Simulation summary

We ran r2SCAN on Ir2Sc in P63/mmc, No. 194 and found that its shortest Ir–Ir bond length is 2.54 angstrom and its Sc–Ir nearest-neighbor distance is 3.02 angstrom.
We ran r2SCAN on Ti8VBi2 in C2/m and found that its N(E_F) including spin-orbit coupling is 0.62 per eV per atom.
We ran r2SCAN on RuMnTa6 in I4/mmm, No. 139 and found that its CIELAB lightness is 79, its CIELAB red-green coordinate a* is 1, its b* is 1 and its C*_ab is 2.
We ran r2SCAN on AlAu4Y2Si3 in P-4m2, No. 115 (remark: metallic, and in good metals electrons carry most of the heat) and found that its bulk-to-shear modulus ratio is 2.35, its longitudinal sound velocity v_L is 4.52 km s⁻¹, its transverse speed of sound is 2.35 km s⁻¹, its mean acoustic wave velocity is 2.63 km s⁻¹, its Debye characteristic temperature is 296 K and its lower limit of lattice thermal conductivity is 0.73 W/(m K).
We ran r2SCAN on Pt2TlSe3 in P-3m1, No. 164 and found that its theoretical direct-gap volume deformation potential a_V is 3.53 eV and its B is 22.4 GPa.
We ran r2SCAN on Au2LaSi in Cmcm, No. 63 and found that its ρλ along the worst axis is 22.5 ×10⁻¹⁶ Ω m².
When Ni2CaO4 in P-1, No. 2 is calculated with r2SCAN+U, the pressure coefficient of the band gap dE_g/dP is -8.3 meV/GPa, the theoretical V(dE_g/dV) is 0.96 eV, the theoretical direct-gap volume deformation potential a_V is 0.43 eV, the d ln M/d ln V is 0.68 and the B is 115 GPa.
We ran r2SCAN on Ir3MnY2 in R-3m, No. 166 and found that its absorption cross section per particle volume (C_abs/V) for a small sphere immersed in water, 400 to 700 nm is 14 μm²/μm³ and its absorption cross section per particle volume (C_abs/V) for a small sphere immersed in water, 700 to 1350 nm is 4.3 μm²/μm³.
When Bi6PbMg8 in R-3, No. 148 is calculated with r2SCAN+rVV10, the Pb 6s electron count per atom (filled states) is 1.9, the VBM-referenced center of mass of the occupied Pb 6s partial DOS is -8.00 eV, the Pb 6p electron count per atom (filled states) is 2.0, the Bi 6s electron count per atom (filled states) is 1.8, the VBM-referenced center of mass of the occupied Bi 6s partial DOS is -10.83 eV and the Bi 6p electron count per atom (filled states) is 4.7.
We ran r2SCAN on PtRuMnHf in F-43m, No. 216 and found that its net magnetic moment μ is 1.23 Bohr magnetons per atom.
When Cu4RhY in Cmmm, No. 65 is calculated with r2SCAN, the ħω_p is 4.44 eV, the √⟨v_F²⟩ is 5.92 ×10⁵ m/s, the ρ_0 × λ is 15.8 ×10⁻¹⁶ Ω m², the min. plasma freq. is 3.10 eV, the maximum plasma energy ħω_p is 5.69 eV and the electrical resistivity times electron mean free path (ρ·λ) for transport along the best axis is 9.90 ×10⁻¹⁶ Ω m².
When WLi4O5 in P-1, No. 2 is calculated with r2SCAN, the bulk-to-shear modulus ratio is 1.53, the longitudinal sound velocity v_L is 5.67 km s⁻¹, the transverse speed of sound is 3.35 km s⁻¹, the mean acoustic wave velocity is 3.71 km s⁻¹, the Debye characteristic temperature is 535 K and the lower limit of lattice thermal conductivity is 1.6 W/(m K).
We ran r2SCAN+rVV10 on InBaGe2S6 in C2/c, No. 15 and found that its avg. Bader vol. (Ba) is 26.1 Å^3, its avg. Bader vol. (In) is 16.6 Å^3, its avg. Bader vol. (Ge) is 14.4 Å^3 and its avg. Bader vol. (S) is 28.8 Å^3.
When VSi2O6 in Pbca, No. 61 is calculated with r2SCAN+U, the crystal density is 3.32 g/cc.
We ran r2SCAN+U on SrMoO3 in P21/m and found that its Mo–O nearest-neighbor distance is 1.98 angstrom and its Sr–O nearest-neighbor distance is 2.53 angstrom.
We ran r2SCAN on Sc3SbPO in P21/m, No. 11 and found that its electric field gradient V_zz at Sb is 8.27 ×10²¹ V/m², its Sb-site field-gradient asymmetry parameter is 0.42, its absolute value of eQV_zz/h at the antimony nucleus is 109 MHz, its highest nuclear quadrupole resonance frequency of antimony is 31.6 MHz, its electric field gradient V_zz at P is 0.84 ×10²¹ V/m² and its P-site field-gradient asymmetry parameter is 0.73.
We ran r2SCAN on Ga2In6Sr in P4/mmm, No. 123 and found that its N_4d(E_F) of Sr in states/(eV·Sr atom) is 0.40, its N_5s(E_F) of In in states/(eV·In atom) is 0.15, its N_5p(E_F) of In in states/(eV·In atom) is 0.29, its N_4s(E_F) of Ga in states/(eV·Ga atom) is 0.047 and its N_4p(E_F) of Ga in states/(eV·Ga atom) is 0.35.
We ran r2SCAN+U on NiZnBi2O6 in P21/c, No. 14 and found that its avg. Bader vol. (Bi) is 15.1 Å^3, its avg. Bader vol. (Zn) is 8.8 Å^3, its avg. Bader vol. (Ni) is 8.5 Å^3 and its avg. Bader vol. (O) is 11.9 Å^3.
We ran r2SCAN+rVV10 on C16H13N3 in P-1 and found that its avg. Bader vol. (C) is 9.4 Å^3, its avg. Bader vol. (H) is 6.1 Å^3 and its avg. Bader vol. (N) is 19.1 Å^3.
We ran r2SCAN on MgIn5 in P-6m2 and found that its optical reflectivity R at 450 nm is 93 %, its optical reflectivity R at 550 nm is 93 %, its optical reflectivity R at 633 nm is 92 % and its optical reflectivity R at 650 nm is 92 %.
When ScCuNa2F7 in Pnma, No. 62 is calculated with r2SCAN+U, the avg. Bader vol. (Na) is 8.4 Å^3, the avg. Bader vol. (Cu) is 9.1 Å^3, the avg. Bader vol. (Sc) is 8.2 Å^3 and the avg. Bader vol. (F) is 14.7 Å^3.
We ran r2SCAN on PdNb2S5 in C2/m, No. 12 and found that its avg. Bader vol. (Pd) is 17.3 Å^3, its avg. Bader vol. (Nb) is 12.3 Å^3 and its avg. Bader vol. (S) is 22.4 Å^3.
When Bi2In2PtSe2 in C2/m, No. 12 is calculated with r2SCAN+rVV10, the electric field gradient V_zz at In is -17.4 ×10²¹ V/m², the In-site field-gradient asymmetry parameter is 0.04, the absolute value of eQV_zz/h at the indium nucleus is 326 MHz, the highest nuclear quadrupole resonance frequency of indium is 54.3 MHz, the electric field gradient V_zz at Bi is -36.6 ×10²¹ V/m² and the Bi-site field-gradient asymmetry parameter is 0.82.
When AlAg3Y4 in Pmm2, No. 25 is calculated with r2SCAN, the average Bader charge of Y is 1.54 e, the average Bader charge of Ag is -1.64 e and the average Bader charge of Al is -1.27 e.